Simulation summary

compound, space group, case, theory, valence band maximum below the vacuum level [eV], measured
GaTe, R-3m, "sheet, 2 layers", r2SCAN meta-GGA, 5.10, GaTe (C2/m): ionisation energy = 4.95 eV